Computed values

Task: estimate the DFT-PBEsol result for the band of the Mo-O stretch of O bonded to three Mg and Mo (mixed with the symmetric Mg-O stretch of O bonded to three Mg and Mo; skeletal bend at Mg bonded to six O; one mode per cell) at the reacting site after the step O-H* + MoO2Cl2 → O-MoO2Cl* + HCl on MgO(111) covered with bridging OH at 13.1 per square nanometre (0.9 nm² cell) (remark: not checked against measurements; the product may have lower forms; rough, from few k-points).
Answer: in-plane infrared intensity Ix + Iy per cell 400 km/mol

Q: What does LC-ωPBE-D3(BJ)/SMD//B3LYP-D4 give for the aqueous cleavage of the Sc-O bond of Sc(OH)2(H2O)-OSi(OH)3 (a cluster model of a silicate of Sc) by H3PO4 (3 further explicit waters, etchant at 1 mol/L, a path on which the metal first binds the new group) (remark: this method missed its lab check; includes the metal's uptake of water; the metal may hold too few waters; forms with a further bridge, which can be much lower, were left out)?
A: The Gibbs free energy of the product complex relative to the separated reactants at 25 °C is -84.8 kJ mol⁻¹.

Task: estimate the PBEsol ΔSCF on r2SCAN+rVV10 geometries result for a Cl atom (bonded to Ta of the surface) of reacted GaCl3 (split into Cl2Ga (on Ta) and Cl (on Ta)) on bare cubic TaN(100), distorted (coverage 0.65 per nm²) (remark: its lab check passed, but had no case like this; the thin slab distorts; the surface is metastable, as it has a lower form; the slab is probably too thin, so it may be 0.4 eV off; other products may be lower).
Answer: BE(Cl 2p3/2) relative to the Fermi edge with single-line experimental calibration 198.38 eV

Q: What does r2SCAN+rVV10 give for the reaction Zn(CH3)2(g) → ZnCH3* + CH3* (dissociative adsorption; ZnCH3 goes to the As atom and CH3 to the Ga atom) at two top atoms that face each other across a trough (bare Ga and bare As) on GaAs(110) clean surface (1.35 nm² cell)?
A: The ΔE_ZPE of the intrinsic activation barrier (adsorbed state → TS) is -0.02 eV, the ZPE correction to the apparent activation barrier, measured from the separated reactants is 0.02 eV, the zero-point vibrational energy (ZPVE) correction to the adsorption energy of the reactant before it reacts is 0.04 eV and the zero-point correction to ΔE_rxn, from the separated reactants to the product is 0.05 eV.

Task: estimate the RPBE//r2SCAN+rVV10 result for the removal of one surface atom as NH3(g) on β-Si3N4(0001) (6.0 OH/nm², 6.0 NH/nm²) after uptake of 2.7 HF/nm² (1.50 nm² cell) (remark: not checked against measurements; a rebuilt layer, which a real surface needn't reach; an upper bound; the starting surface has a lower form).
Answer: lowest-energy removal cost among the sites examined, any ligands taken off the surface 0.25 eV

Task: estimate the DFT-r2SCAN result for an In atom (bonded to 5 O and 1 H; to 6 O without the defect; 2.10 Å from the defect) at an O vacancy holding one H (charge -1; as H on metal; the missing O was bonded to 2 In and 2 Zn; nearest metals Zn at 1.8 Å, Zn at 1.9 Å, In at 2.1 Å, In at 2.6 Å and Zn at 3.7 Å) in amorphous In-Ga-Zn oxide (In:Ga:Zn = 3:1:1) (remark: not checked against measurements; a learned potential made the glass; it may ionize in a larger cell; metals trap two of the electrons, and in HSE06 such forms are almost never as stable as charge +1; without the cell's charged background, about 0.2 eV higher per unit of positive charge; with the core hole its sign may differ).
Answer: ΔEB(In 1s, initial state) with respect to the pristine-film In average 0.61 eV and initial-state contribution to the In 1s binding energy shift, referenced to the same atom with no defect present 0.45 eV

Q: What does DFT-r2SCAN give for a Ge dangling bond (backed by two Si and one Ge) near the interface of SiO2 on relaxed Si0.5Ge0.5(001) (0.5 Å into the Si0.5Ge0.5 from interface 2, total charge 0, reaction: Ge• + HCl → Ge-Cl + H) (remark: one path at one site in one model; the released atom ends up bonded, not free; not checked against measurements)?
A: The reaction energy is -0.69 eV.

Q: What does r2SCAN+rVV10//rev-vdW-DF2 give for the reaction Mo(C6H6)* → Mo* + C6H6* on Mo/Si-terminated tetragonal MoSi2(110) (remark: the same calculation in rev-vdW-DF2 missed its lab check)?
A: The ETS − EIS, with the adsorbed reactant as initial state is 2.14 eV.

Q: What does DFT-HSE06 give for an Al atom (bonded to 4 O at 1.71 to 1.78 Å; 4.9 Å from the defect's centre; 0.9 Å into the amorphous Al2O3 from the interface) at an O vacancy with added H (charge +3; 2.1 Å into the amorphous InGaZnO4 from the interface) in a stack of amorphous Al2O3 on amorphous InGaZnO4 (remark: one small model of the interface; includes a wider rearrangement of the stack; an unsure alignment; atoms move off their sites; the passivant doesn't stay bonded at the defect)?
A: The q_Al (IAO, ground state) is 1.32 e.

Q: What does DFT-r2SCAN give for a freestanding 2.95 nm thick membrane with (001) surface orientation, made of niobium arsenide (I41md, tetragonal) (20 atomic layers, unlike faces with the top one Nb-terminated) (remark: not checked against measurements; magnetic here, unlike the bulk, perhaps spuriously)?
A: The formation energy per atom relative to the parent bulk crystal at 0 K is 0.148 eV/atom and the energy relative to bulk, normalised to the nominal surface area (T = 0 K) is 1.97 J/m2.

Task: estimate the RPBE//r2SCAN+rVV10 result for the reaction Se (adatom) + Si (top layer) → Se (top layer) + Si (adatom) (an adatom's exchange into the top layer) on clean Si0.5Ge0.5(001)-2×1, strained to the lattice of Si (−2.0%) (2.36 nm² cell) (remark: not checked against measurements; one random arrangement of the alloy).
Answer: reaction energy 0.39 eV

Task: estimate the r2SCAN on HSE06 geometries result for a Mo-on-Zr substitution in monoclinic zirconia (P21/c, monoclinic) (charge +1, spin 1/2, about C1 symmetry, nucleus: Zr with 7 O at 2.03 to 2.28 Å, 3.32 Å from the atom with the most spin) (remark: hardly checked against measurements for such a metal; the isotropic part lacks core polarization; in a test radical the isotropic part was over 25% off the all-electron value).
Answer: anisotropic component (A∥ − A_iso)/2 of the ⁹¹Zr hyperfine tensor -0.57 MHz